- zinc-blende HgSe (F-43m, no. 216), +2.4% biaxial strain parallel to (111): DFT-PBEsol ΔE vs. the undeformed cell 8.457 meV per atom, mean in-plane stress σ$_∥$ (positive = tensile) 1.988 GPa
- In$_2$GeSiO$_7$ (Cm, no. 8), +2% biaxial strain parallel to (010): SevenNet-l3i5 (machine-learned potential) ΔE vs. the undeformed cell 6.048 meV per atom, mean in-plane stress σ$_∥$ (positive = tensile) 3.801 GPa
- WS2 (P63/mmc), +1% biaxial strain in the (0001) plane: PBE+D3(BJ) ΔE vs. the undeformed cell 3.226 meV per atom, mean in-plane stress σ$_∥$ (positive = tensile) 2.913 GPa
- GaS, sheet, +3.6% equibiaxial in-plane strain: PET-OMat-S (machine-learned potential) ΔE vs. the undeformed cell 20.61 meV per atom, mean in-plane 2D stress (positive = tensile) 2.934 N/m
- CdHg3Se2Te2 (Pm), -1.2% biaxial strain in the (001) plane: Stillinger-Weber (force field) ΔE vs. the undeformed cell 2.190 meV per atom, mean in-plane stress σ$_∥$ (positive = tensile) -0.957 GPa
- rhombohedral LaGaO$_3$, -1.2% biaxial strain parallel to (0001): PET-MAD-S 1.6+D3(BJ) (machine-learned potential) ΔE vs. the undeformed cell 4.014 meV per atom, mean in-plane stress σ$_∥$ (positive = tensile) -4.672 GPa
- B2 RuTi (Pm-3m, no. 221), -2.4% biaxial strain parallel to (001): PET-OMAD-S (machine-learned potential) ΔE vs. the undeformed cell 23.19 meV per atom, mean in-plane stress σ$_∥$ (positive = tensile) -11.24 GPa
- ZnCdMgO$_3$ (P3m1, no. 156), +0.75% uniaxial strain parallel to [1-100]: CHGNet 0.3.0 (machine-learned potential) ΔE vs. the undeformed cell 0.026 meV per atom, stress along the uniaxial loading direction (positive for tension) 0.357 GPa
- SnSiO4 (I41md), -0.5% uniaxial strain along [001]: MACE-MPA-0 (machine-learned potential) ΔE vs. the undeformed cell 0.346 meV per atom, stress along the uniaxial loading direction (positive for tension) -2.147 GPa
- KGe3P3 (Pmc21), +1.2% biaxial strain in the (001) plane: BLYP+D3 ΔE vs. the undeformed cell 1.269 meV per atom, mean in-plane stress σ$_∥$ (positive = tensile) 0.649 GPa
- WMo2Al (Ama2), -2.4% uniaxial strain along [001]: MACE-MPA-0 (machine-learned potential) ΔE vs. the undeformed cell 8.575 meV per atom, stress along the uniaxial loading direction (positive for tension) -7.552 GPa
- NiYbSb (F-43m, no. 216), -1.2% biaxial strain parallel to (001): SevenNet-l3i5 (machine-learned potential) ΔE vs. the undeformed cell 2.821 meV per atom, mean in-plane stress σ$_∥$ (positive = tensile) -1.761 GPa
- Ni$_3$CoSi$_4$ (Pm, no. 6), +1.5% biaxial strain parallel to (010): GFN1-xTB (tight binding) ΔE vs. the undeformed cell 2.162 meV per atom, mean in-plane stress σ$_∥$ (positive = tensile) 1.707 GPa
- ZnMg$_2$O$_3$ (Immm, no. 71), +3% biaxial strain parallel to (001): CHGNet 0.3.0+D3(BJ) (machine-learned potential) ΔE vs. the undeformed cell 14.80 meV per atom, mean in-plane stress σ$_∥$ (positive = tensile) 7.957 GPa
- SnZrSr$_2$O$_6$ (I4/m, no. 87), +1% biaxial strain parallel to (110): DFT-PBEsol ΔE vs. the undeformed cell 2.943 meV per atom, mean in-plane stress σ$_∥$ (positive = tensile) 3.515 GPa
- ordered Mg$_{0.5}$Zn$_{0.5}$O (R-3m, no. 166), +1.5% biaxial strain in (0001), no Poisson relaxation: DFT-PBE ΔE vs. the undeformed cell 4.530 meV per atom, mean in-plane stress σ$_∥$ (positive = tensile) 5.421 GPa